With PBE, we obtain for D019 Ti3Sn (P63/mmc) a density of states N(E) averaged over approximately EF ± 0.2 eV of 1.037 states/eV per atom.